Q: What does r2SCAN+rVV10 give for As-doped wurtzite Al0.75Sc0.25N (8.33% anion substitution) (σ = 0, monodomain, single SQS configuration, Al36Sc12N44As4) (remark: not checked against measurements)?
A: The elastic constant C11 is 306 GPa, the elastic constant C12 is 146 GPa, the elastic constant C13 is 109 GPa, the elastic constant C33 is 246 GPa and the elastic constant C44 is 95 GPa.

Task: estimate the r2SCAN + Landauer transport result for P at the Σ11 (113)[1-10] symmetric tilt grain boundary in fcc Ir (substituting for Ir, 2.72 solute atoms per nm²) (remark: this method missed its lab check on pure metals' clean boundaries; the solute changed the boundary's structure; may not be converged).
Answer: specific resistance added to the clean boundary's 0.188 fΩ m², specific resistance 0.473 fΩ m², mean electron reflection probability 49.1 % and Landauer conductance per area 1.038 ×10¹⁵ S/m²

Task: estimate the GGA-PBEsol result for antisite mixing between the sublattices of IrAl (Pm-3m, No. 221) (degree of long-range order η = 0.00, 1 for perfect order, 0 for a random alloy) (remark: the lattice partly rebuilt itself on relaxing; a cell changed shape, which a film might not allow).
Answer: typical distance from Al to the nearest Al 2.66 Å, typical distance from Al to the nearest Ir 2.48 Å and typical distance from Ir to the nearest Ir 2.70 Å

Task: estimate the HSE06 on r2SCAN+rVV10 geometries result for Lu/Nb co-substituted Pca2₁ ZrO2 (Lu on 6.25% of cation sites, Nb on 6.25% of cation sites) (0 GPa, one Zr28Lu2Nb2O64 quasirandom supercell, spatially uniform +P to −P switching, tetragonal pathway) (remark: not checked against measurements).
Answer: switching barrier 32.4 meV per formula unit

Q: What does HSE06 hybrid DFT give for the Cl-H pair (Cl_{O}–H_{i}) in Cu2O (Pn-3m, No. 224) (minimum-energy configuration at every charge state) (remark: the supercell may bias an open shell's anisotropy; not checked against measurements)?
A: The slope of the formation energy with tensile biaxial strain in the (001) plane (charge -1, Fermi level at the valence band top, minimum over orientations) is -13 meV/%, the slope of the formation energy with tensile biaxial strain in the (001) plane (charge -1, Fermi level at the valence band top, maximum over orientations) is 17 meV/%, the slope of the formation energy with tensile strain under uniaxial stress along [110] (charge -1, Fermi level at the valence band top, minimum over orientations) is -42 meV/% and the slope of the formation energy with tensile strain under uniaxial stress along [110] (charge -1, Fermi level at the valence band top, maximum over orientations) is 54 meV/%.

Q: What does r2SCAN on HSE06 geometries give for a vacancy of C in 3C-SiC (F-43m) (3C polytype, charge +1, spin 1/2, about Cs symmetry, nucleus: C with 4 Si at 1.86 to 1.89 Å, 1.86 Å from the atom with the most spin, mean of 4 alike) (remark: in a test radical the isotropic part was over 25% off the all-electron value)?
A: The isotropic ¹³C hyperfine coupling a is 19.6 MHz and the axial ¹³C hyperfine coupling b (A∥ = a + 2b) is 3.13 MHz.

Task: estimate the r2SCAN+rVV10 result for initially bare Si0.5Ge0.5(100), with buckled dimers (p(2×2)), after adsorbing 0.8 HCl per nm² (1.23 nm² supercell) (remark: from a provisional projection; one random arrangement of the alloy).
Answer: mean ICOHP of the intact back bonds to Si before the modification (surface Ge bonded to 1 H of the added atoms) -4.84 eV and mean ICOHP of the intact back bonds to Si after the modification (surface Ge bonded to 1 H of the added atoms) -5.14 eV

Task: estimate the LAK result for LaCoGe3 (I4mm, No. 107) (r2SCAN-relaxed structure).
Answer: mean Fermi velocity 5.42 ×10⁵ m/s